Simulation summary

DFT-LDA gives the (11-20) surface of CdSnSeTe (R3m, no. 160) (8.5 Å thick film) an electron affinity of 4.14 eV.